DFT results

Within r2SCAN+rVV10, LiMg4InO6 (Cmmm) is found to have a mass density of 4.51 g/cm³, an energy relative to the most stable decomposition products of 33 meV/atom and a cohesive energy per atom of 5.04 eV per atom.
Within r2SCAN meta-GGA, ScPtAl (P-62m) is found to have a mass density of 8.43 g/cm³, an energy relative to the most stable decomposition products of 37 meV/atom, a cohesive energy per atom of 5.63 eV per atom and a total density of states (TDOS) at E_F of 0.73 per eV per atom.
BaCa2Te3 (P-3m1) was studied in r2SCAN+rVV10, where its mass density equals 4.68 g/cm³, its energy relative to the most stable decomposition products equals 27 meV/atom and its cohesive energy per atom equals 4.32 eV per atom.
Within r2SCAN meta-GGA, Ti5Nb3B8C4 (R-3m) is found to have a mass density of 5.69 g/cm³, an energy relative to the most stable decomposition products of 27 meV/atom, a cohesive energy per atom of 7.06 eV per atom and a total density of states (TDOS) at E_F of 0.29 per eV per atom.
Pd2AuSe6 (R-3) was studied in r2SCAN+rVV10, where its mass density equals 8.11 g/cm³, its energy relative to the most stable decomposition products equals 43 meV/atom, its cohesive energy per atom equals 3.39 eV per atom and its total density of states (TDOS) at E_F equals 0.47 per eV per atom.
Within r2SCAN meta-GGA, PbPa2O6 (P-31m) is found to have a mass density of 8.23 g/cm³, an energy relative to the most stable decomposition products of 134 meV/atom and a cohesive energy per atom of 6.77 eV per atom.
Mg2Co3Ge (P63/mmc) was studied in r2SCAN meta-GGA, where its mass density equals 5.99 g/cm³, its energy relative to the most stable decomposition products equals 40 meV/atom, its cohesive energy per atom equals 3.72 eV per atom and its total density of states (TDOS) at E_F equals 0.66 per eV per atom.
Ca3YCu3O6Cl2 (I4mm) was studied in r2SCAN+rVV10, where its mass density equals 4.64 g/cm³, its energy relative to the most stable decomposition products equals 58 meV/atom, its cohesive energy per atom equals 5.20 eV per atom and its total density of states (TDOS) at E_F equals 0.11 per eV per atom.
Gd3Si6N11 (P4bm) was studied in r2SCAN+rVV10, where its mass density equals 5.53 g/cm³, its energy relative to the most stable decomposition products equals -44 meV/atom and its cohesive energy per atom equals 6.30 eV per atom.
Y7TiGeW7O32 (P1) was studied in r2SCAN+U, where its mass density equals 7.10 g/cm³ and its energy relative to the most stable decomposition products equals 97 meV/atom.
Na3Dy4CuPd24O32 (R3) was studied in r2SCAN meta-GGA, where its mass density equals 8.40 g/cm³ and its energy relative to the most stable decomposition products equals 22 meV/atom.
Experiment gives Sc2Be17 (phase not stated) a density of 2.146 g/cm³ (X-ray density). Within r2SCAN meta-GGA, Sc2Be17 (R-3m) is found to have a mass density of 2.25 g/cm³, an energy relative to the most stable decomposition products of -2 meV/atom, a cohesive energy per atom of 4.01 eV per atom and a total density of states (TDOS) at E_F of 0.18 per eV per atom.
TiMoCo2Si2 (Pmn2_1) was studied in r2SCAN meta-GGA, where its mass density equals 7.04 g/cm³, its energy relative to the most stable decomposition products equals -21 meV/atom, its cohesive energy per atom equals 5.47 eV per atom and its total density of states (TDOS) at E_F equals 0.38 per eV per atom.
Within r2SCAN meta-GGA, HfTa2C3 (P6_3/mcm) is found to have a mass density of 13.88 g/cm³, an energy relative to the most stable decomposition products of 48 meV/atom, a cohesive energy per atom of 8.32 eV per atom and a total density of states (TDOS) at E_F of 0.43 per eV per atom.
Within r2SCAN meta-GGA, VW (Fd-3m) is found to have a mass density of 13.37 g/cm³, an energy relative to the most stable decomposition products of 2 meV/atom, a cohesive energy per atom of 6.40 eV per atom and a total density of states (TDOS) at E_F of 0.95 per eV per atom.
Within r2SCAN meta-GGA, Hf2Hg2B3 (P-3m1) is found to have a mass density of 13.29 g/cm³, an energy relative to the most stable decomposition products of 28 meV/atom, a cohesive energy per atom of 5.28 eV per atom and a total density of states (TDOS) at E_F of 0.24 per eV per atom.
Within r2SCAN meta-GGA, TlPb3Te4 (Pm-3m) is found to have a mass density of 8.06 g/cm³, an energy relative to the most stable decomposition products of 29 meV/atom, a cohesive energy per atom of 2.87 eV per atom and a total density of states (TDOS) at E_F of 0.37 per eV per atom.
Mo2TcGe3Si3 (Cmme) was studied in r2SCAN meta-GGA, where its mass density equals 7.36 g/cm³, its energy relative to the most stable decomposition products equals 49 meV/atom, its cohesive energy per atom equals 5.09 eV per atom and its total density of states (TDOS) at E_F equals 0.26 per eV per atom.
Within r2SCAN meta-GGA, Ti4Nb2SnB10S2 (P-3m1) is found to have a mass density of 5.23 g/cm³, an energy relative to the most stable decomposition products of 40 meV/atom, a cohesive energy per atom of 6.40 eV per atom and a total density of states (TDOS) at E_F of 0.15 per eV per atom.
Within r2SCAN+rVV10, Na2LiSn3N3 (P31m) is found to have a mass density of 4.96 g/cm³ and a cohesive energy per atom of 3.43 eV per atom.
Within r2SCAN meta-GGA, Mn4Al5Pb (P4/nmm) is found to have a mass density of 5.70 g/cm³, an energy relative to the most stable decomposition products of 52 meV/atom, a cohesive energy per atom of 3.59 eV per atom and a total density of states (TDOS) at E_F of 0.41 per eV per atom.
As measured, TaTe2 (monoclinic, C2/m) has a density of 9.4 g/cm³ (298 K). Within r2SCAN+rVV10, TaTe2 (R3m) is found to have a mass density of 8.75 g/cm³, an energy relative to the most stable decomposition products of 21 meV/atom and a cohesive energy per atom of 4.86 eV per atom.
Within r2SCAN meta-GGA, ScInGa2N4 (Pc) is found to have a mass density of 5.65 g/cm³, an energy relative to the most stable decomposition products of 106 meV/atom and a cohesive energy per atom of 4.70 eV per atom.
ZrPt2Sn3 (Pn-3m) was studied in r2SCAN+rVV10, where its mass density equals 10.62 g/cm³, its energy relative to the most stable decomposition products equals 95 meV/atom, its cohesive energy per atom equals 5.48 eV per atom and its total density of states (TDOS) at E_F equals 0.12 per eV per atom.